Computed values

Formula	Case	Method	Remark	Thermochemical onset at 0 K [eV]
the gas-phase dissociative ionization e⁻ + GaMe(OEt) → Ga(OEt)⁺ + CH3 + 2 e⁻	-	PBE0-D3(BJ)//ωB97X-D3(BJ)	not checked against measurements	9.64
gas-phase dissociative ionization e⁻ + Si(O)Me → SiO⁺ + CH3 + 2 e⁻	-	PBE0-D3(BJ)//ωB97X-D3(BJ)	not checked against measurements	12.54
O⁻ formation from gaseous SiH₃O by electron-induced ion-pair dissociation, leaving SiH₃⁺	parent molecule: siloxy radical	ωB97M-V//ωB97X-D3(BJ)	not checked against measurements	11.16
the gas-phase dissociative electron attachment e⁻ + Ti(SiMe3)Cl3 → TiCl3⁻ + SiMe3	-	r2SCAN-D4//ωB97X-D3(BJ)	not checked against measurements	0.05
gas-phase dissociative electron attachment e⁻ + Ir(acac)(C4H6) → Ir(C4H6) + acac⁻	acac: acetylacetonato, ligand: butadiene	PBE0-D3(BJ)//ωB97X-D3(BJ)	not checked against measurements	2.44
gas-phase reaction e + LuI → I⁺ + Lu + 2e	-	CCSD(T)//ωB97X-D3(BJ)	not checked against measurements; includes a large, rough spin-orbit shift; an atom's spin-orbit lowering may be too small	14.26
gas-phase dissociative electron attachment e⁻ + MoCl(OEt) → MoCl + OEt⁻	-	ωB97M-V//ωB97X-D3(BJ)	not checked against measurements	1.96
the gas-phase ion-pair formation e⁻ + CH2FCH2F → CH2FCHF⁺ + H⁻ + e⁻	parent molecule: 1,2-difluoroethane	r2SCAN-D4//ωB97X-D3(BJ)	not checked against measurements	11.83